Computed values

α-cristobalite SiO2(101) surface with 4.9 single silanol groups per nm², band of the bend of OH bonded to C and Hf (the lower in wavenumber of 2 such; one mode per cell) at the reacting site after the step O-HfCl3* + glycol → O-HfCl2(OCH2CH2OH)* + HCl (earlier: HfCl4 binds at O-H and loses Cl as HCl), cell area 1.6 nm²; r²SCAN+rVV10 (remark: the product may have lower forms; less sure, as it couples to atoms that were held); share of the named motion in the band 64 %